With RPBE//r²SCAN+rVV10, we obtain for the reaction Al* + 3 F* + H2O(g) → AlF2(OH)(g) + HF(g) at the added Al atom (originally bonded to 5 F) on (01-12) face of α-AlF3 after addition of one AlF3 formula unit (1.92 nm^2 surface supercell) (remark: r2SCAN+rVV10 missed its lab check on which materials etch) an overall reaction energy per atom removed of 2.27 eV.
Calculations on the etch step (*N)2(*NH)Si(OH) + H2O(g) → (*N)2Si(OH)2···*NH2 (H2O adding across the Si-N back bond (to *NH), with a neighbouring group of the surface as the proton's relay) on a-Si3N4 surface model with 4.3 NH2 sites and 4.3 NH sites per nm² (Si site, starting neighbours O 1.64 Å, N 1.71 Å, N 1.79 Å, N 1.86 Å, 1.16 nm² surface cell) with r²SCAN+rVV10 (remark: not checked against measurements; its edge-sharing tetrahedra may be unusually reactive; one patch of a glass that a learned potential made; one site of one small amorphous model; other bonds change too; the surface is metastable, as it has a lower form) yield a reaction energy (from the separated reactants to the product) of -2.54 eV.